the gas-phase ligand exchange NiCl2 + Al(N(CH3)2)3 → Ni(N(CH3)2)Cl + Al(N(CH3)2)2Cl / ωB97M-V//ωB97X-D3(BJ) (remark: not checked against measurements) / reaction enthalpy at 298 K: -20.6 kJ/mol / Gibbs energy of reaction at 100 °C and 1 bar: -34.6 kJ/mol / Gibbs energy of reaction at 200 °C and 1 bar: -38.5 kJ/mol / Gibbs energy of reaction at 300 °C and 1 bar: -42.4 kJ/mol / Gibbs energy of reaction at 400 °C and 1 bar: -46.3 kJ/mol
the gas-phase protolysis Al(CH3)F2 + HF → AlF3 + CH4 / PBE0-D3(BJ)//ωB97X-D3(BJ) / reaction enthalpy at 298 K: -152.4 kJ/mol
reaction of WO(OH)Cl₃ with H₂O to form WO(OH)₂Cl₂ and HCl in the gas phase / CCSD(T)//ωB97X-D3(BJ) (remark: the same calculation in ωB97M-V missed its lab check on transition metals' reaction enthalpies) / reaction enthalpy at 298 K: -5.9 kJ/mol
gas-phase abstraction Rh(EtCp)(CO)2 + Cl → Rh(cyclo[C(CHCH3)CHCHCHCH])(CO)2 + HCl / PBE0-D3(BJ)//ωB97X-D3(BJ) (remark: the same calculation in ωB97M-V missed its lab check on transition metals' reaction enthalpies) / reaction enthalpy at 298 K: -72.7 kJ/mol
reaction of SiH(CH₃)₃ with HBr to form SiHBr(CH₃)₂ and CH₄ in the gas phase / PW6B95-D3(BJ)//ωB97X-D3(BJ) / reaction enthalpy at 298 K: -108.1 kJ/mol
the gas-phase protolysis Hf(CH3O)3(OH) + H2O → Hf(CH3O)2(OH)2 + CH3OH / CCSD(T)//ωB97X-D3(BJ) (remark: the same calculation in ωB97M-V missed its lab check on transition metals' reaction enthalpies) / reaction enthalpy at 298 K: 10.7 kJ/mol
ligand-exchange pathway from AlH(CH₃)Cl + AlH₃ to AlH₂Cl + AlH₂(CH₃) in the gas phase / PW6B95-D3(BJ)//ωB97X-D3(BJ) (remark: not checked against measurements) / reaction enthalpy at 298 K: 5.0 kJ/mol
the gas-phase protolysis HfI4 + (CH3)2NNH2 → Hf(CH3N(CH3)NH)I3 + HI / PW6B95-D3(BJ)//ωB97X-D3(BJ) (remark: the same calculation in ωB97M-V missed its lab check on transition metals' reaction enthalpies) / reaction enthalpy at 298 K: -2.8 kJ/mol